Calculated properties

MnTa<sub>2</sub>Si<sub>4</sub>N<sub>9</sub> (P3m1, #156)
functional: r2SCAN
bulk modulus: 105 GPa

MgGaCrO<sub>4</sub> (P4<sub>1</sub>22, #91)
functional: r²SCAN+U
bulk modulus: 199 GPa

Sc<sub>2</sub>TeO<sub>6</sub> (P4<sub>2</sub>/mnm, #136)
functional: r2SCAN
bulk modulus: 189 GPa

NaAuGe2Cl6 (Pa-3)
functional: r2SCAN
bulk modulus: 8 GPa

Bi<sub>2</sub>MnO<sub>4</sub> (Imm2, #44)
functional: r²SCAN+U
bulk modulus: 69 GPa

Ti<sub>2</sub>Ta<sub>2</sub>O<sub>9</sub> (C2/m, #12)
functional: r2SCAN
bulk modulus: 129 GPa

ScZr<sub>3</sub> (Pm-3m, #221)
functional: r2SCAN
bulk modulus: 80 GPa

MgZn<sub>7</sub>O<sub>8</sub> (Cm, #8)
functional: r2SCAN
bulk modulus: 147 GPa

NaNbO2 (P-6m2)
functional: r2SCAN
bulk modulus: 162 GPa

Cs4Hg3Zn3Si2Se12 (C2/c)
functional: r2SCAN
bulk modulus: 27 GPa

SrLa<sub>3</sub>Te<sub>4</sub> (Pm-3m, #221)
functional: r²SCAN+rVV10
bulk modulus: 55 GPa

ScTi<sub>2</sub>B<sub>2</sub>N<sub>2</sub> (P-3m1, #164)
functional: r2SCAN
bulk modulus: 256 GPa

TbAl2C2 (P-3m1)
functional: r2SCAN
bulk modulus: 160 GPa

AgCuP<sub>2</sub>S<sub>2</sub> (P3<sub>1</sub>, #144)
functional: r2SCAN
bulk modulus: 78 GPa

ZnAu<sub>2</sub>O<sub>4</sub> (C2/m, #12)
functional: r2SCAN
bulk modulus: 153 GPa

Ba<sub>3</sub>CdCo<sub>2</sub>O<sub>6</sub> (C2, #5)
functional: r²SCAN+U
bulk modulus: 84 GPa